First-principles data

Compound	Case	Functional	Remark	Si-29 contact hyperfine constant [MHz]	Anisotropic HF interaction constant b for ²⁹Si (defined by A∥ = a + 2b) [MHz]
Si-I	substitutional nitrogen impurity next to a substitutional selenium impurity, charge 0, spin 1/2, about C3v symmetry, nucleus: Si with 4 Si at 2.36 Å, 4.45 Å from the atom with the most spin, mean of 3 alike	DD-PBE0 on HSE06 geometries	the cell is far too small for this state; sensitive to the k-mesh; the isotropic part lacks core polarization	-14.5	0.04
4H-SiC	substitutional fluorine on the carbon site next to substitutional magnesium on the silicon site, 4H polytype, charge 0, spin 1/2, on the hexagonal site of C and the quasi-cubic site of Si, about C1 symmetry, nucleus: Si with 4 C at 1.86 to 1.89 Å, 2.93 Å from the atom with the most spin	DFT-HSE06	this charge is never the stable one; the isotropic part lacks core polarization	-22.7	-1.90